First-principles data

TlFe2AuI8 in C2/m was studied in r²SCAN+U+rVV10, where its sizes of spin moments (with spin-orbit coupling, Fe) equals 3.73 μB. Within r²SCAN+U+rVV10, RbNaMnI4 in P21/m is found to have a sizes of spin moments (with spin-orbit coupling, Mn) of 4.48 μB. Within r²SCAN+U, FrZnCrF6 in Imma is found to have a sizes of spin moments (with spin-orbit coupling, Cr) of 2.39 μB. NiRh4Pt7 in P-3m1 was studied in r2SCAN, where its sizes of spin moments (with spin-orbit coupling, Ni) equals 1.06 μB and its net spin moment (with spin-orbit coupling) equals 3.69 μB per formula unit. LuNpO4 in P4/mmm was studied in r²SCAN+U, where its sizes of spin moments (with spin-orbit coupling, Np) equals 1.78 μB and its net spin moment (with spin-orbit coupling) equals 1.89 μB per formula unit. Rb2NpCl8 in P-1 was studied in r²SCAN+rVV10, where its sizes of spin moments (with spin-orbit coupling, Np) equals 2.70 μB and its net spin moment (with spin-orbit coupling) equals 2.87 μB per formula unit. LiBaPuTe3 in Cmcm was studied in r²SCAN+rVV10, where its sizes of spin moments (with spin-orbit coupling, Pu) equals 4.77 μB. MgSnVCl6 in P-31c was studied in r²SCAN+U, where its sizes of spin moments (with spin-orbit coupling, V) equals 2.49 μB. Within r2SCAN, Ce5Sn3 in P63/mcm is found to have a sizes of spin moments (with spin-orbit coupling, Ce) of 1.23 μB and a net spin moment (with spin-orbit coupling) of 7.97 μB per formula unit. Within r²SCAN+U, Ca2AlWO6 in P2_1/c is found to have a sizes of spin moments (with spin-orbit coupling, W) of 0.42 μB and a net spin moment (with spin-orbit coupling) of 0.97 μB per formula unit. Within r²SCAN+U, Sr3NiIr2O9 in P-3m1 is found to have a sizes of spin moments (with spin-orbit coupling, Ni) of 1.71 μB, a sizes of spin moments (with spin-orbit coupling, Ir) of 0.78 μB, a sizes of spin moments (with spin-orbit coupling, O) of 0.16 μB and a net spin moment (with spin-orbit coupling) of 5.61 μB per formula unit. Within r2SCAN, CrFeIr in P-6m2 is found to have a sizes of spin moments (with spin-orbit coupling, Cr) of 2.51 μB and a sizes of spin moments (with spin-orbit coupling, Fe) of 2.83 μB. Within r2SCAN, Sr2YReO6 in P21/c is found to have a sizes of spin moments (with spin-orbit coupling, Re) of 0.84 μB. Li3Mn2PuS6 in C2/m was studied in r2SCAN, where its sizes of spin moments (with spin-orbit coupling, Mn) equals 4.05 μB, its sizes of spin moments (with spin-orbit coupling, Pu) equals 3.95 μB and its net spin moment (with spin-orbit coupling) equals 12.84 μB per formula unit. GdYBiO2 in I4mm was studied in r2SCAN, where its sizes of spin moments (with spin-orbit coupling, Gd) equals 6.82 μB. Within r²SCAN+U, Rb2HgNpBr6 in R3 is found to have a sizes of spin moments (with spin-orbit coupling, Np) of 2.85 μB and a net spin moment (with spin-orbit coupling) of 2.88 μB per formula unit.